First-principles data

Within harmonic transition-state theory on r2SCAN+rVV10//rev-vdW-DF2, MoCl$_{4}$* + H* → MoCl$_{3}$* + HCl* on Mo(321) (remark: the same calculation in rev-vdW-DF2 missed its lab check on barriers; probably too high; only an estimate, as no saddle converged; a reactant or product has no intact minimum) is found to have a log10 of the forward rate constant in s⁻¹ (200 °C, per site at unit coverages) of -18.8, a log10 of the forward rate constant in s⁻¹ (300 °C, per site at unit coverages) of -12.9 and a log10 of the forward rate constant in s⁻¹ (400 °C, per site at unit coverages) of -8.8. the reaction W((CH3)3CN)(N(CH3)2)* → W((CH3)3CN)* + N(CH3)2* on W(110) was studied in harmonic transition-state theory on RPBE//rev-vdW-DF2, where its log10 of the forward rate constant in s⁻¹ (200 °C) equals -0.3, its log10 of the forward rate constant in s⁻¹ (300 °C) equals 2.1 and its log10 of the forward rate constant in s⁻¹ (400 °C) equals 3.7. Within harmonic transition-state theory on r2SCAN+rVV10//rev-vdW-DF2, the reaction Co(tmeda)Cl* → CoCl* + tmeda* on Si-terminated CoSi2(111) (tmeda: tetramethylethylenediamine) (remark: the same calculation in rev-vdW-DF2 missed its lab check on barriers; only an estimate, as no saddle converged) is found to have a log10 of the forward rate constant in s⁻¹ (200 °C) of 9.0, a log10 of the forward rate constant in s⁻¹ (300 °C) of 9.7, a log10 of the forward rate constant in s⁻¹ (400 °C) of 10.1 and a log10 of the backward rate constant in s⁻¹ (300 °C, per site at unit coverages) of 8.3. AlH(CH$_{3}$)$_{2}$Br(ads) → AlH(CH$_{3}$)$_{2}$(ads) + Br(ads) on Al-terminated Al$_{3}$Ta(110) was studied in harmonic transition-state theory on RPBE//rev-vdW-DF2 (remark: the barrier may be too low, as DFT didn't follow the whole path), where its log10 of the forward rate constant in s⁻¹ (200 °C) equals 3.2, its log10 of the forward rate constant in s⁻¹ (300 °C) equals 4.7, its log10 of the forward rate constant in s⁻¹ (400 °C) equals 5.7 and its log10 of the backward rate constant in s⁻¹ (300 °C, per site at unit coverages) equals 4.6. the surface reaction H$_{2}$(ad) → 2 H(ad) on Ir(111) with coadsorbed CH (7.8 nm⁻²) (lateral cell area: 1.03 nm²) was studied in harmonic transition-state theory on RPBE//rev-vdW-DF2 (remark: a stray imaginary mode, so a lower structure may lie near; the saddle is mainly another motion than the bond's breaking), where its log10 of the forward rate constant in s⁻¹ (200 °C) equals 6.4, its log10 of the forward rate constant in s⁻¹ (300 °C) equals 7.3, its log10 of the forward rate constant in s⁻¹ (400 °C) equals 8.0, its log10 of the backward rate constant in s⁻¹ (300 °C, per site at unit coverages) equals 7.6 and its log10 of the reaction probability per collision from the gas (300 °C, if the layer doesn't block it) equals -4.6. the decomposition of chemisorbed or physisorbed Ti(NH$_{3}$)F$_{3}$ to surface-bound Ti(NH$_{2}$)F$_{3}$ and H on N/Ti-terminated TiN(100) was studied in harmonic transition-state theory on rev-vdW-DF2 (remark: this method missed its lab check on barriers), where its log10 of the forward rate constant in s⁻¹ (200 °C) equals 7.5, its log10 of the forward rate constant in s⁻¹ (300 °C) equals 8.2, its log10 of the forward rate constant in s⁻¹ (400 °C) equals 8.7 and its log10 of the backward rate constant in s⁻¹ (300 °C, per site at unit coverages) equals 2.3. the acac* → CH$_{3}$CCHC(CH$_{3}$)O* + O* reaction on aluminum/cobalt-terminated CoAl(110) (acac: acetylacetonate) was studied in harmonic transition-state theory on rev-vdW-DF2 (remark: this method missed its lab check on barriers), where its log10 of the forward rate constant in s⁻¹ (200 °C) equals 7.5, its log10 of the forward rate constant in s⁻¹ (300 °C) equals 8.5, its log10 of the forward rate constant in s⁻¹ (400 °C) equals 9.3 and its log10 of the backward rate constant in s⁻¹ (300 °C, per site at unit coverages) equals 5.5. Within harmonic transition-state theory on rev-vdW-DF2, the H$_{2}$* + F* → HF* + H* step on the Al/Ir-terminated (110) facet of IrAl (remark: this method missed its lab check on barriers; only an estimate, as no saddle converged) is found to have a log10 of the forward rate constant in s⁻¹ (200 °C, per site at unit coverages) of 10.4, a log10 of the forward rate constant in s⁻¹ (300 °C, per site at unit coverages) of 10.5, a log10 of the forward rate constant in s⁻¹ (400 °C, per site at unit coverages) of 10.5 and a log10 of the backward rate constant in s⁻¹ (300 °C, per site at unit coverages) of 11.2. Within harmonic transition-state theory on RPBE//rev-vdW-DF2, the reaction Cu(vtms)* → Cu* + vtms* on Al-terminated θ-CuAl2(001) (vtms: vinyltrimethylsilane, SiC5H12) (remark: the saddle has no imaginary mode on a rigid slab; the surface itself rearranges) is found to have a log10 of the forward rate constant in s⁻¹ (200 °C) of 6.0, a log10 of the forward rate constant in s⁻¹ (300 °C) of 6.9 and a log10 of the forward rate constant in s⁻¹ (400 °C) of 7.6. Within harmonic transition-state theory on optB88-vdW//rev-vdW-DF2, the reaction H2O* + Br* → HBr* + OH* on Si-terminated tetragonal MoSi2(112) (remark: the same calculation in rev-vdW-DF2 missed its lab check on barriers; a lower minimum lies just before the saddle) is found to have a log10 of the forward rate constant in s⁻¹ (200 °C, per site at unit coverages) of 10.4, a log10 of the forward rate constant in s⁻¹ (300 °C, per site at unit coverages) of 10.6 and a log10 of the forward rate constant in s⁻¹ (400 °C, per site at unit coverages) of 10.7. the reaction AlH2(EtCp)* → AlH2* + (EtCp)* on Al-terminated RuAl(100) was studied in harmonic transition-state theory on RPBE//rev-vdW-DF2, where its log10 of the forward rate constant in s⁻¹ (200 °C) equals 4.3, its log10 of the forward rate constant in s⁻¹ (300 °C) equals 5.8, its log10 of the forward rate constant in s⁻¹ (400 °C) equals 6.8, its log10 of the backward rate constant in s⁻¹ (300 °C, per site at unit coverages) equals 6.4 and its log10 of the reaction probability per collision from the gas (300 °C) equals -0.6. Within harmonic transition-state theory on rev-vdW-DF2, the reaction C2H5* → C2H4* + H* on Al/Ni-terminated NiAl(110) (remark: this method missed its lab check on barriers) is found to have a log10 of the forward rate constant in s⁻¹ (200 °C) of 5.2, a log10 of the forward rate constant in s⁻¹ (300 °C) of 6.5, a log10 of the forward rate constant in s⁻¹ (400 °C) of 7.3 and a log10 of the backward rate constant in s⁻¹ (300 °C, per site at unit coverages) of 6.3. the reaction SiF3CH3* → SiF2CH3* + F* on Si-terminated tetragonal WSi2(112) was studied in harmonic transition-state theory on r2SCAN+rVV10//rev-vdW-DF2 (remark: the same calculation in rev-vdW-DF2 missed its lab check on barriers), where its log10 of the forward rate constant in s⁻¹ (200 °C) equals 2.5, its log10 of the forward rate constant in s⁻¹ (300 °C) equals 4.1, its log10 of the forward rate constant in s⁻¹ (400 °C) equals 5.3, its log10 of the backward rate constant in s⁻¹ (300 °C, per site at unit coverages) equals -3.6 and its log10 of the reaction probability per collision from the gas (300 °C) equals -8.7. Within harmonic transition-state theory on rev-vdW-DF2, Rh(CH$_{3}$)(CO)$_{2}$* + H* → Rh(CO)$_{2}$* + CH$_{4}$* on Rh(111) (remark: this method missed its lab check on barriers) is found to have a log10 of the forward rate constant in s⁻¹ (200 °C, per site at unit coverages) of 3.8, a log10 of the forward rate constant in s⁻¹ (300 °C, per site at unit coverages) of 5.7, a log10 of the forward rate constant in s⁻¹ (400 °C, per site at unit coverages) of 7.0 and a log10 of the backward rate constant in s⁻¹ (300 °C, per site at unit coverages) of 3.3. the reaction CH2CHCH* → CHCHCH* + H* on Si-terminated TaSi2(10-12) was studied in harmonic transition-state theory on r2SCAN+rVV10//rev-vdW-DF2 (remark: the same calculation in rev-vdW-DF2 missed its lab check on barriers), where its log10 of the forward rate constant in s⁻¹ (200 °C) equals 6.3, its log10 of the forward rate constant in s⁻¹ (300 °C) equals 7.4, its log10 of the forward rate constant in s⁻¹ (400 °C) equals 8.2 and its log10 of the backward rate constant in s⁻¹ (300 °C, per site at unit coverages) equals 2.8. Within harmonic transition-state theory on optB88-vdW//rev-vdW-DF2, the surface reaction CHCHCHCC(ads) → CCHCHCC(ads) + H(ads) on the Mo/N-terminated (001) plane of β-Mo$_{2}$N (remark: the same calculation in rev-vdW-DF2 missed its lab check on barriers) is found to have a log10 of the forward rate constant in s⁻¹ (200 °C) of 4.2, a log10 of the forward rate constant in s⁻¹ (300 °C) of 5.9, a log10 of the forward rate constant in s⁻¹ (400 °C) of 7.1 and a log10 of the backward rate constant in s⁻¹ (300 °C, per site at unit coverages) of 6.5. *SiClCH3 decomposition to *CH3 + *SiCl over the Si-terminated (021) facet of ZrSi2 (lattice constants c < a < b) was studied in harmonic transition-state theory on rev-vdW-DF2 (remark: this method missed its lab check on barriers), where its log10 of the forward rate constant in s⁻¹ (200 °C) equals -1.7, its log10 of the forward rate constant in s⁻¹ (300 °C) equals 0.8, its log10 of the forward rate constant in s⁻¹ (400 °C) equals 2.5 and its log10 of the backward rate constant in s⁻¹ (300 °C, per site at unit coverages) equals -4.1. the reaction Sc(cyclo[CCHCHCHCH])CpCl* → ScCpCl* + cyclo[CCHCHCHCH]* on Al/Sc-terminated Al3Sc(111) was studied in harmonic transition-state theory on rev-vdW-DF2 (remark: this method missed its lab check on barriers), where its log10 of the forward rate constant in s⁻¹ (200 °C) equals 5.6, its log10 of the forward rate constant in s⁻¹ (300 °C) equals 6.9, its log10 of the forward rate constant in s⁻¹ (400 °C) equals 7.7 and its log10 of the backward rate constant in s⁻¹ (300 °C, per site at unit coverages) equals 8.8. Within harmonic transition-state theory on rev-vdW-DF2, CCHCHO* + O* → CCHCO* + OH* on Cu(111) (remark: this method missed its lab check on barriers) is found to have a log10 of the forward rate constant in s⁻¹ (200 °C, per site at unit coverages) of 3.3, a log10 of the forward rate constant in s⁻¹ (300 °C, per site at unit coverages) of 5.2, a log10 of the forward rate constant in s⁻¹ (400 °C, per site at unit coverages) of 6.6 and a log10 of the backward rate constant in s⁻¹ (300 °C, per site at unit coverages) of 5.7. Within harmonic transition-state theory on rev-vdW-DF2, the CHNH$_{2}$* → CHNH* + H* step on the Si-terminated RhSi(011) slab (MnP prototype, axes b < a < c) (remark: this method missed its lab check on barriers; the barrier may be too low, as DFT didn't follow the whole path) is found to have a log10 of the forward rate constant in s⁻¹ (200 °C) of 6.3, a log10 of the forward rate constant in s⁻¹ (300 °C) of 7.4, a log10 of the forward rate constant in s⁻¹ (400 °C) of 8.2 and a log10 of the backward rate constant in s⁻¹ (300 °C, per site at unit coverages) of 6.0. the loss of one H atom from adsorbed CH$_{2}$CH$_{2}$CHC to the Ru(0001) surface, leaving CHCH$_{2}$CHC* and H* was studied in harmonic transition-state theory on r2SCAN+rVV10//rev-vdW-DF2 (remark: the same calculation in rev-vdW-DF2 missed its lab check on barriers), where its log10 of the forward rate constant in s⁻¹ (200 °C) equals 10.2, its log10 of the forward rate constant in s⁻¹ (300 °C) equals 10.7, its log10 of the forward rate constant in s⁻¹ (400 °C) equals 11.1 and its log10 of the backward rate constant in s⁻¹ (300 °C, per site at unit coverages) equals 6.2. the reaction Ru(dmbd)(CO)* → Ru(dmbd)* + CO* on Ru/Si-terminated CsCl-type RuSi(110) (dmbd: 2,3-dimethylbutadiene) was studied in harmonic transition-state theory on RPBE//rev-vdW-DF2, where its log10 of the forward rate constant in s⁻¹ (200 °C) equals 5.3, its log10 of the forward rate constant in s⁻¹ (300 °C) equals 6.6, its log10 of the forward rate constant in s⁻¹ (400 °C) equals 7.5 and its log10 of the backward rate constant in s⁻¹ (300 °C, per site at unit coverages) equals 6.8. the reaction C2H5* → CH3CH* + H* on Si-terminated PtSi(011) (axes b < a < c) was studied in harmonic transition-state theory on r2SCAN+rVV10//rev-vdW-DF2 (remark: the same calculation in rev-vdW-DF2 missed its lab check on barriers), where its log10 of the forward rate constant in s⁻¹ (200 °C) equals -6.3, its log10 of the forward rate constant in s⁻¹ (300 °C) equals -2.9, its log10 of the forward rate constant in s⁻¹ (400 °C) equals -0.6 and its log10 of the backward rate constant in s⁻¹ (300 °C, per site at unit coverages) equals 3.1. Within harmonic transition-state theory on optB88-vdW//rev-vdW-DF2, the reaction CH3Br* → CH3* + Br* on Al-terminated γ-TiAl(110) (remark: the same calculation in rev-vdW-DF2 missed its lab check on barriers) is found to have a log10 of the forward rate constant in s⁻¹ (200 °C) of 6.0, a log10 of the forward rate constant in s⁻¹ (300 °C) of 7.2, a log10 of the forward rate constant in s⁻¹ (400 °C) of 8.0, a log10 of the backward rate constant in s⁻¹ (300 °C, per site at unit coverages) of -4.6 and a log10 of the reaction probability per collision from the gas (300 °C) of -4.2.